Simulation summary

* α-Bi2Te3, uniaxially strained by -1.5% along [11-20]: r2SCAN+D3(BJ) lowest zone-centre optic mode frequency (negative when imaginary) 38.54 1/cm
* Ag2CdSnS4 [Pm, no. 6], uniaxially strained by +1.5% along [100]: DFT (r2SCAN) lowest zone-centre optic mode frequency (negative when imaginary) 24.51 1/cm
* solid hydrogen peroxide (HO) [P41212], at 4 GPa: vdW-DF-cx lowest zone-centre optic mode frequency (negative when imaginary) 128.4 1/cm
* Cd2HgSeTe2 [Cm, no. 8]: DFT (r2SCAN) lowest zone-centre optic mode frequency (negative when imaginary) 25.37 1/cm
* CuAg [P-6m2], on the lattice of PdAg: EAM (force field) lowest zone-centre optic mode frequency (negative when imaginary) 73.03 1/cm
* Cu3Sn4 [C2/m, no. 12], strained +2.25% in shear between [100] and [010]: PET-OMat-S (machine-learned potential) lowest zone-centre optic mode frequency (negative when imaginary) 48.74 1/cm
* LaAgSi [I41md, no. 109], +2.4% equibiaxial strain in (001), other strain components zero: hybrid DFT (HSE06) lowest zone-centre optic mode frequency (negative when imaginary) 52.98 1/cm
* MgNi2Al [P4/mmm, no. 123], uniaxially strained by +2.25% along [110]: DFT (r2SCAN) lowest zone-centre optic mode frequency (negative when imaginary) 168.3 1/cm
* Cs2Li2TiTe4 [C222, no. 21]: MACE-MPA-0 (machine-learned potential) lowest zone-centre optic mode frequency (negative when imaginary) 28.94 1/cm
* SrSnS2 [R-3m, no. 166]: hybrid DFT (HSE06) lowest zone-centre optic mode frequency (negative when imaginary) 32.51 1/cm
* K2RbBiF6 [R3, no. 146]: DFT-PBEsol lowest zone-centre optic mode frequency (negative when imaginary) 78.07 1/cm, average high-frequency dielectric constant 2.194, static refractive index n(0) averaged over directions 1.481, ne − no -0.017
* Ti2Mo2S5Se3 [P3m1, no. 156]: rVV10 lowest zone-centre optic mode frequency (negative when imaginary) 14.68 1/cm
* NaMnCl3 [R-3], -1.5% biaxial strain in the (11-20) plane: SevenNet-l3i5 (machine-learned potential) lowest zone-centre optic mode frequency (negative when imaginary) 79.34 1/cm
* BiOI [C2/m, no. 12]: rVV10 lowest zone-centre optic mode frequency (negative when imaginary) 38.46 1/cm
* Cd2Zn3S2Se3 [Imm2, no. 44]: DFT-PBEsol lowest zone-centre optic mode frequency (negative when imaginary) 34.27 1/cm
* F [C2/m, no. 12], at 3 gigapascals: rVV10 lowest zone-centre optic mode frequency (negative when imaginary) 103.6 1/cm
* Sr2Sc3InO8 [Cm], +1.5% biaxial strain in the (100) plane: DFT-PBEsol lowest zone-centre optic mode frequency (negative when imaginary) 78.52 1/cm
* Ca2SrSn2O7 [I4/mmm, no. 139]: DFT-PBEsol lowest zone-centre optic mode frequency (negative when imaginary) -94.47 1/cm, average high-frequency dielectric constant 4.096, static refractive index n(0) averaged over directions 2.024, ne − no 0.021
* RbIrS2 [R-3m, no. 166]: PET-MAD-S 1.6+D3(BJ) (machine-learned potential) lowest zone-centre optic mode frequency (negative when imaginary) 82.02 1/cm
* Sn3C [R-3m, no. 166]: PET-OMat-S (machine-learned potential) lowest zone-centre optic mode frequency (negative when imaginary) -25.90 1/cm
* ordered BaS0.25Se0.75 [P4/mmm, no. 123], in the unit cell of Sr4SSe3: hybrid DFT (HSE06) lowest zone-centre optic mode frequency (negative when imaginary) 31.42 1/cm
* Ni2CuZn [C2/m]: hybrid DFT (HSE06) (remark: doubtful) lowest zone-centre optic mode frequency (negative when imaginary) -153.2 1/cm
* K2SiP2 [Ibam, no. 72]: r2SCAN+D3(BJ) lowest zone-centre optic mode frequency (negative when imaginary) 89.29 1/cm, average high-frequency dielectric constant 5.042, static refractive index n(0) averaged over directions 2.245
* ZnTiIrGa [F-43m, no. 216]: DFT-PBEsol lowest zone-centre optic mode frequency (negative when imaginary) 119.5 1/cm, ne − no 0.000
* CuScSe2 [I-42d, no. 122]: DFT-PBEsol lowest zone-centre optic mode frequency (negative when imaginary) 41.25 1/cm
* BaSrCo2Ga2Sn4 [Amm2]: PET-OMat-S (machine-learned potential) lowest zone-centre optic mode frequency (negative when imaginary) 54.11 1/cm
* BaGaAlTe4 [P4/nbm, no. 125]: r2SCAN+D3(BJ)-ATM lowest zone-centre optic mode frequency (negative when imaginary) 30.14 1/cm, average high-frequency dielectric constant 6.775, static refractive index n(0) averaged over directions 2.603
* hexagonal ZnSe, (10-10) in-plane biaxial strain of -3%: DFT-PBEsol lowest zone-centre optic mode frequency (negative when imaginary) 39.72 1/cm, average high-frequency dielectric constant 7.211, static refractive index n(0) averaged over directions 2.685; vs measured: unstrained ZnSe (F-43m): refractive index = 2.44 (in the infrared); unstrained ZnSe (cubic, F-43m): electronic permittivity = 5.9
* CaTiIr2Ge [I-4m2, no. 119]: hybrid DFT (HSE06) lowest zone-centre optic mode frequency (negative when imaginary) 117.3 1/cm
* Rb2AgAuTe2 [P-6m2, no. 187], in the unit cell of K2AgAuTe2: optB88-vdW lowest zone-centre optic mode frequency (negative when imaginary) 37.55 1/cm
* Nb6TaZn [I4/mmm, no. 139]: DFT-PBEsol lowest zone-centre optic mode frequency (negative when imaginary) 81.83 1/cm
* MgCa3O4 [P-43m, no. 215]: MACE-MPA-0 (machine-learned potential) lowest zone-centre optic mode frequency (negative when imaginary) 164.0 1/cm